DFT results

gas-phase dissociative electron attachment e⁻ + MoCpCl(CO) → MoCpCl⁻ + CO / PBE0-D3(BJ)//ωB97X-D3(BJ) (remark: not checked against measurements) / Eth (thermochemical, 0 K) 0.82 eV
AuAl (space group #11), C_i defect, β = 92° / DFT (PBEsol) (remark: not checked against measurements; may depend on the cell's size) / ΔEf relative to the most stable C site (Au-rich limit set by E_f = 0 for a native defect) 0.00 eV / ΔEf relative to the most stable C site (Al-rich limit set by E_f = 0 for a native defect) 0.86 eV / ΔEf relative to the most stable C site (midpoint chemical potentials) 0.38 eV
gallium(III) nitride (GaN), V_Ga-F_i complex, charge -2, atom: N with 3 Ga at 1.84 Å, 2.6 Å from the defect / r2SCAN ΔSCF (remark: such values missed their lab check) / N 1s binding energy shift with respect to the pristine bulk -2.28 eV / N 1s BE shift due to initial-state effects, relative to the perfect lattice -2.34 eV / final-state contribution to the N 1s core-level shift relative to the perfect crystal 0.06 eV
LaBi (space group Fm-3m), r2SCAN structure / r2SCAN with spin–orbit coupling (remark: without dispersion, so weakly bound layers or chains may lie too far apart) / ρ₀ × λ, isotropic constant electron mean free path 101 ×10⁻¹⁶ Ω m²
a-InGaZnO (In:Ga:Zn = 4:1:1), O atom (bonded to 4 In; 3.29 Å from the defect) at interstitial H (charge +1; as a hydroxyl; nearest metals Ga at 2.4 Å, In at 2.7 Å, In at 2.7 Å, Ga at 2.9 Å and Ga at 3.1 Å) / HSE06 on r2SCAN geometries (remark: such values missed their lab check; a learned potential made the glass; the sign means little, as η is near 1) / ¹⁷O C_Q 2.66 MHz
splitting of MoO(OH)Br2* into co-products MoOBr2* and OH* on the (110) face of molybdenum / r2SCAN+rVV10//rev-vdW-DF2 (remark: this method puts whole depositions too far uphill) / reaction energy relative to isolated adsorbed species, without coadsorbate interactions -0.07 eV
tantalum mononitride (TaN) (space group #187), WC prototype, uniaxial deformation normal to the (0001) plane, zero transverse strain / DFT (r2SCAN) / volumetric strain at a tensile strain of 1.2% 1.2 % / volumetric strain at a tensile strain of 3% 3.0 % / volumetric strain at a tensile strain of 6% 6.0 % / volumetric strain at a tensile strain of 9% 9.0 % / volumetric strain at a tensile strain of 12% 12.0 %
the reaction Al(C2H5)2F* → Al(C2H5)F* + C2H5* on Al-terminated γ-TiAl(110) / optB88-vdW//rev-vdW-DF2 (remark: this method puts whole depositions too far uphill) / reaction energy relative to isolated adsorbed species, without coadsorbate interactions -0.01 eV
a-InGaZnO4 at a low density of 5.53 g/cm³, O atom (of a hydroxyl; neighbours In at 2.19 Å (which has 5 O), In at 2.30 Å (6 O); H at 0.970 Å; 0.97 Å from the defect) at interstitial H (charge -1; as a hydroxyl; nearest metals In at 2.5 Å, In at 2.7 Å, Ga at 2.9 Å, In at 3.0 Å and Ga at 3.0 Å) / HSE06 ΔSCF on r2SCAN geometries (remark: a learned potential made the glass; it may ionize in a larger cell; metals trap two of the electrons, and in HSE06 such forms are almost never as stable as charge +1; without the cell's charged background, about 0.2 eV higher per unit of positive charge) / O 1s core-level shift (CLS) from the mean O binding energy in the pristine film 0.49 eV
Si2N2O (space group Cmc21), C on N's site next to C on N's site, charge +2, C1 symmetry, atom: one of the defect's two C, with 1 C and 3 Si as neighbours / DFT (r2SCAN) (remark: the structure may be metastable in r2SCAN) / Einstein wavenumber ν̃_E in the stiffest direction with the remaining atoms held fixed 981 cm⁻¹ / second-highest vibrational wavenumber from the single-atom partial Hessian (all other atoms frozen) 731 cm⁻¹ / lowest principal Einstein frequency of the atom with the rest of the lattice held fixed 511 cm⁻¹
near-interface regular Ga–O bond, a-Al2O3 on a-InGa3Zn2O8, 0.9 Å into the amorphous InGa3Zn2O8 from interface 2, total charge 0, reaction: Ga-O + H2 → Ga-H + H-O / RPBE (remark: one path at one site in one model; not checked against measurements) / EIS − E(site⁰) − E(H2, gas) 1.06 eV / ETS − E(site⁰) − E(H2, gas) 1.95 eV / final-state energy, EFS, with the bare neutral site and H2 in the gas phase as the energy zero 1.67 eV
gas-phase reaction [ZnCl(OAc)]2 → 2 ZnCl(OAc) / r2SCAN-D4//PBE0-D3(BJ) (remark: not checked against measurements) / dissociation enthalpy ΔH at 298 K 118.3 kJ mol⁻¹